First-principles data

Crystal & Symmetry & Case & Theory & Workfunction [eV] \\
\hline
SnTe5 & P2/m, #10 & (11-1) facet & r²SCAN & 4.88 \\
CaCu2Si & Pnma, #62 & (110) facet & r²SCAN & 3.13 \\